Simulation summary

With r²SCAN, we obtain for YTi3N5 (space group Pnna) an enthalpy of formation of -1.77 eV per atom.
Calculations on Co2FeMn2 (space group R-3m) with r²SCAN yield an average volume per atom of 12.1 Å^3/atom.
Calculations on Al2MgSbAsSe4 (space group P3m1) with r²SCAN+rVV10 yield a computed minimum direct band gap of 1.65 eV.
With PBEsol+DMFT at 600 K, paramagnetic, we obtain for NbTiYCaO6 (space group Cc) (double counting: following, bands: pbesol, kelvin: 600) a DMFT gap in the paramagnetic phase of 0.0 eV, a DMFT mass enhancement of 2.21, a DMFT Sommerfeld coefficient per mole of formula units of 38.1 mJ/(mol K²), a largest PM-state long-lived site magnetic moment along one axis calculated with DMFT of 0.76 μB and a largest instantaneous local magnetic moment along one axis from DMFT of 1.60 μB.